{"formula": "wurtzite indium nitride", "sg": "P63mc, #186", "case": "(11-20) surface plane, 5.3 Å thick film", "xc": "DFT-PBEsol", "valence band maximum below the vacuum level [eV]": 5.28}
{"formula": "Bi2O2Se", "sg": "I4/mmm", "case": "(101) surface, 3.7 Å film", "xc": "DFT-PBE", "valence band maximum below the vacuum level [eV]": 4.77, "experimental value": "Bi2O2Se (I4/mmm): ionisation energy = 5.1 eV (n-type, valence band level)"}
{"formula": "MoS2 (molybdenum disulfide)", "case": "neutral S vacancy (V_S) in a sheet, 36-atom simulation cell", "xc": "AM05", "valence band maximum below the vacuum level [eV]": 5.69}
{"formula": "hexagonal GaTe", "sg": "P63/mmc", "case": "sheet, 4 layers", "xc": "r²SCAN+D3(BJ)", "valence band maximum below the vacuum level [eV]": 4.81, "experimental value": "GaTe (C2/m): ionisation energy = 4.95 eV"}
{"formula": "GaN (gallium nitride)", "case": "(110)-cut slab, around 8 Å in thickness", "xc": "DFT-PBE", "valence band maximum below the vacuum level [eV]": 5.72}
{"formula": "InGa3As3Sb", "sg": "Cm, #8", "case": "(010) surface plane, 4.2 Å thick film", "xc": "DFT-PBEsol", "valence band maximum below the vacuum level [eV]": 5.12}
{"formula": "SnO", "sg": "Pmn21", "case": "sheet, 2 layers", "xc": "DFT (LDA)", "valence band maximum below the vacuum level [eV]": 5.47, "experimental value": "SnO (P4/nmm): ionisation energy = 4.65 eV (film, p-type, measured in air, photoelectron spectroscopy in air)"}
{"formula": "Ga5As4Sb", "sg": "Imm2, #44", "case": "(100) surface plane, 6.1 Å thick film", "xc": "DFT-PBEsol", "valence band maximum below the vacuum level [eV]": 4.95}
{"formula": "rock-salt cesium iodide", "case": "(110) surface plane, 16.7 Å thick film", "xc": "DFT (r2SCAN)", "valence band maximum below the vacuum level [eV]": 5.38, "experimental value": "CsI (Pm-3m): ionisation energy = 6.45 eV (photoelectric threshold)"}
{"formula": "KNaH2", "case": "(110) film, about 10 Å thick ({100} on the underlying cubic axes), with Rb for the outermost K", "xc": "DFT (LDA)", "valence band maximum below the vacuum level [eV]": 3.27}
{"formula": "Al5InTe3Se3", "case": "free-standing 2D crystal", "xc": "hybrid DFT (HSE06)", "remark": "doubtful", "valence band maximum below the vacuum level [eV]": 6.13}
{"formula": "rock-salt PbSe", "sg": "Fm-3m", "case": "(110) surface, 13.2 Å film", "xc": "DFT (LDA)", "valence band maximum below the vacuum level [eV]": 4.96}
{"formula": "Bi2Sb4Te9", "sg": "Cm, #8", "case": "free-standing 2D crystal, 1L", "xc": "DFT (LDA)", "valence band maximum below the vacuum level [eV]": 5.12}
{"formula": "YAl3N4", "sg": "Cm, #8", "case": "(010) surface plane, 4.9 Å thick film", "xc": "DFT-PBE", "valence band maximum below the vacuum level [eV]": 4.33}
{"formula": "ZrHfO4", "sg": "P21/m, #11", "case": "(010) surface plane, 6.9 Å thick film", "xc": "DFT-PBE", "valence band maximum below the vacuum level [eV]": 6.82}
{"formula": "3R delafossite CuYO2", "case": "(11-20) surface plane, 5.3 Å thick film", "xc": "DFT-PBEsol", "valence band maximum below the vacuum level [eV]": 3.50}
{"formula": "zircon-type LuPO4", "sg": "I41/amd", "case": "(110) surface, 7.2 Å film", "xc": "DFT (r2SCAN)", "valence band maximum below the vacuum level [eV]": 7.79}
{"formula": "HfSiC2", "sg": "R3m, #160", "case": "(11-20) surface plane, 9.9 Å thick film", "xc": "PBE0@PBE", "valence band maximum below the vacuum level [eV]": 4.51}
{"formula": "MgZnO2", "sg": "R3m", "case": "(11-20) surface, 9.8 Å film", "xc": "HSEsol", "valence band maximum below the vacuum level [eV]": 6.80}
{"formula": "Li2PtF6", "sg": "P42/mnm", "case": "(001) surface, 9.2 Å film", "xc": "DFT (LDA)", "valence band maximum below the vacuum level [eV]": 6.89}
{"formula": "K4ZnP2", "sg": "R-3m", "case": "(11-20) surface, 8.4 Å film", "xc": "DFT (r2SCAN)", "valence band maximum below the vacuum level [eV]": 2.82}
{"formula": "α-cesium chloride", "sg": "Pm-3m, #221", "case": "(110) surface plane, 23.0 Å thick film", "xc": "DFT-PBEsol", "valence band maximum below the vacuum level [eV]": 5.47, "experimental value": "CsCl (Pm-3m): ionisation energy = 7.71 eV (photoelectric threshold)"}
{"formula": "LaBiS3", "sg": "P3m1, #156", "case": "(11-20) surface plane, 9.2 Å thick film", "xc": "LAK", "valence band maximum below the vacuum level [eV]": 5.47}
{"formula": "strontianite (SrCO3)", "sg": "Pnma", "case": "(010) surface, 10.3 Å film", "xc": "PBE+D3", "valence band maximum below the vacuum level [eV]": 5.99}